Calculated properties

| crystal | symmetry | lab value | theory | result |
|---|---|---|---|---|
| Hg4ZnTeS4 | I-4m2 | - | r2SCAN+rVV10 | crystal density 7.22 g cm⁻³; signed distance to the hull of all other phases (positive above) 64 meV per atom; cohesive energy of the solid 2.25 eV/atom; DOS(E$_{F}$) 0.01 per eV per atom |
| cubic W$_{2}$Co$_{21}$B$_{6}$ | Fm$\bar{3}$m, cubic | - | r2SCAN meta-GGA | crystal density 9.85 g cm⁻³; signed distance to the hull of all other phases (positive above) 23 meV per atom; cohesive energy of the solid 5.39 eV/atom; DOS(E$_{F}$) 0.76 per eV per atom |
| Bi3InS6 | R3m | - | r2SCAN meta-GGA | crystal density 5.90 g cm⁻³; cohesive energy of the solid 3.16 eV/atom |
| monoclinic Rb$_{2}$InGe$_{4}$As$_{7}$ | Cm, monoclinic | - | r2SCAN+rVV10 | crystal density 4.75 g cm⁻³; cohesive energy of the solid 3.30 eV/atom |
| orthorhombic Sc$_{2}$Mo | Cmme, orthorhombic | - | r2SCAN meta-GGA | crystal density 4.84 g cm⁻³; signed distance to the hull of all other phases (positive above) 189 meV per atom; cohesive energy of the solid 4.36 eV/atom; DOS(E$_{F}$) 1.11 per eV per atom |
| tetragonal Ca$_{2}$CdZnS$_{4}$ | I$\bar{4}$2m, tetragonal | - | r2SCAN meta-GGA | crystal density 3.04 g cm⁻³; signed distance to the hull of all other phases (positive above) 213 meV per atom; cohesive energy of the solid 3.77 eV/atom |
| CuCoO2 | P63/mmc | - | DFT (PBEsol) | crystal density 6.65 g cm⁻³; signed distance to the hull of all other phases (positive above) -25 meV per atom |
| tetragonal Ge$_{7}$WTe$_{16}$ | I$\bar{4}$, tetragonal | - | r2SCAN+rVV10 | crystal density 5.66 g cm⁻³; signed distance to the hull of all other phases (positive above) 96 meV per atom; cohesive energy of the solid 3.16 eV/atom |
| orthorhombic GaSbO$_{4}$ | Cmmm, orthorhombic | GaSbO4 (rutile, P42/mnm): density 6.54 g/cm³ | DFT-LDA | crystal density 6.70 g cm⁻³; signed distance to the hull of all other phases (positive above) -99 meV per atom |
| delafossite AuAlO$_{2}$ | R$\bar{3}$m, rhombohedral | - | r2SCAN meta-GGA | crystal density 9.56 g cm⁻³; signed distance to the hull of all other phases (positive above) 12 meV per atom; cohesive energy of the solid 5.24 eV/atom |
| orthorhombic Cu$_{3}$PSe$_{4}$ | Pmn2$_{1}$, orthorhombic | - | r2SCAN meta-GGA | crystal density 5.48 g cm⁻³; signed distance to the hull of all other phases (positive above) -18 meV per atom; cohesive energy of the solid 3.36 eV/atom |
| ilmenite-type CuVO3 | R-3 | - | r2SCAN meta-GGA | crystal density 5.47 g cm⁻³; signed distance to the hull of all other phases (positive above) -6 meV per atom; cohesive energy of the solid 5.32 eV/atom |